Task: estimate the PBEsol result for HgAlSBr (P3m1).
Answer: mean high-frequency relative permittivity 5.620 and directionally averaged long-wavelength refractive index 2.371

Q: What does r²SCAN+D3(BJ)-ATM give for scheelite hafnium germanate?
A: The mean high-frequency relative permittivity is 4.334, the directionally averaged long-wavelength refractive index is 2.082 and the linear birefringence (e-ray index minus o-ray index) is -0.058.

Q: What does PBEsol give for ordered Ag2AuTa0.5Nb0.5Se2S2 (Pmm2)?
A: The mean high-frequency relative permittivity is 6.297 and the directionally averaged long-wavelength refractive index is 2.510.

Q: What does PBEsol give for LuSeF (P-6m2)?
A: The mean high-frequency relative permittivity is 6.874, the directionally averaged long-wavelength refractive index is 2.622 and the linear birefringence (e-ray index minus o-ray index) is 0.031.